Simulation summary

At the DFT (r2SCAN) level, BaSm2PtO5 (P4/mbm) shows a ΔE<sub>f</sub> of -2.92 eV per atom. According to DFT (r2SCAN), Zr2Au (I4/mmm) has a ΔE<sub>f</sub> of -0.45 eV per atom. At the DFT (r2SCAN) level, triclinic Sn<sub>7</sub>CoZn<sub>8</sub>Cu<sub>16</sub>Se<sub>24</sub>S<sub>8</sub> (P1, no. 1) shows a ΔE<sub>f</sub> of -0.48 eV per atom. At the r2SCAN+rVV10 level, monoclinic Ta<sub>24</sub>B<sub>6</sub>OTe<sub>47</sub> (Pm, no. 6) (spin polarization neglected) shows a ΔE<sub>f</sub> of -0.51 eV per atom. According to r2SCANh, Ag5SiO4 (Pnnm) has a ΔE<sub>f</sub> of -1.01 eV per atom. According to DFT (r2SCAN), monoclinic CoPuSi<sub>2</sub> (P2<sub>1</sub>/m, no. 11) has a ΔE<sub>f</sub> of -0.66 eV per atom. According to DFT (r2SCAN), hexagonal InB<sub>3</sub>O<sub>6</sub> (P6<sub>3</sub>mc, no. 186) has a ΔE<sub>f</sub> of -2.25 eV per atom. According to r2SCAN+rVV10, Ba2Sn3Sb6 (Pnma) has a ΔE<sub>f</sub> of -0.53 eV per atom.